Computed values

Compound & Space group & System & Theory & Remark & Result \\
\hline
rhombohedral K$_{4}$P$_{2}$Zn & R$\bar{3}$m, no. 166 & (11$\bar{2}$0)-oriented surface, 5.7 Å film & HSE06 & - & electron affinity 1.4 eV \\
cubic Li$_{3}$Te$_{3}$Tl & Pm$\bar{3}$m, no. 221 & Cd-for-Tl substitution (Cd$_{\mathrm{Tl}}$), 1 in 4 & r²SCAN & doubtful & substitution energy -0.2 eV \\
monoclinic HfS$_{4}$Zr & P2/m, no. 10 & - & PBE+D3(BJ) & - & volume 22 Å³ per atom \\
NbMo3S8 & Pmm2 & P substituting for S (site 3 of 4), 3.12% P & r²SCAN+D3(BJ) & - & lattice constant a 3.221 Å; lattice constant b 12.11 Å; lattice constant c 5.580 Å; mean distance from the doped site to its 3 nearest neighbours 2.418 Å; change in volume per atom -0.227 % \\
TaNb & Pm-3m & (110) surface, 7.0 Å film & PBEsol & - & surface energy 2.5 J/m² \\
In4AlP2As3 & C2 & (100) surface, 18.7 Å film & PBEsol & - & surface energy 0.9 J/m² \\
monoclinic As$_{2}$Sb$_{2}$Se$_{3}$Te$_{3}$ & Cm, no. 8 & neutral Te vacancy (V$_{\mathrm{Te}}$) (site 2 of 3), 30-atom cell & PBE+D3(BJ) & - & mean outward shift of the defect site's first shell of neighbours -0.211 Å; largest shift of a host atom 0.314 Å \\
rhombohedral CdCoO$_{2}$ & R$\bar{3}$m, no. 166 & (10$\bar{1}$0)-oriented surface, 5.3 Å film & PBEsol & - & mean distance to the nearest neighbour 1.993 Å; distance between the film's outermost nuclei 4.852 Å; shortest distance between two atoms 1.895 Å \\
silicon dioxide & - & (110) thin film, about 12 Å thick & PBE & - & computed band gap 3.8 eV \\
rhombohedral Ag$_{2}$BrI & R3m, no. 160 & (11$\bar{2}$0)-oriented surface, 4.5 Å film & HSE06@PBE & - & ionization potential 6.3 eV \\
triclinic AlAs$_{3}$Ga$_{2}$ & P1, no. 1 & neutral Ga vacancy (V$_{\mathrm{Ga}}$) (site 2 of 4), 24-atom cell & PBEsol & - & mean outward shift of the defect site's first shell of neighbours -0.214 Å; largest shift of a host atom 0.268 Å \\
orthorhombic AgAlCu & Imm2, no. 44 & neutral Cu vacancy (V$_{\mathrm{Cu}}$), 27-atom cell, from the pure elements & PBEsol & - & formation energy 0.4 eV \\
trigonal CSi$_{3}$ & P3m1, no. 156 & (11$\bar{2}$0)-oriented surface, 10.1 Å film & LDA & doubtful: it includes the strain energy of another functional's geometry & surface energy 0.7 J/m² \\
rhombohedral Li$_{2}$O$_{6}$PTa & R3, no. 146 & - & PBEsol & - & lattice constant a 4.914 Å; lattice constant c 12.72 Å \\
orthorhombic tantalum(V) oxide & Cmmm, no. 65 & neutral O vacancy (V$_{\mathrm{O}}$) (site 3 of 3), 28-atom cell, Ta-rich & PBEsol & - & formation energy 2.5 eV \\
trigonal AlCoRh & P3m1, no. 156 & (11$\bar{2}$0)-oriented surface, 4.0 Å film & revPBE & - & density of states within about 0.2 eV of the Fermi level 1.044 states/eV per atom; spin polarisation near the Fermi level -49.99 %; largest spin moment on one atom 1.696 μB \\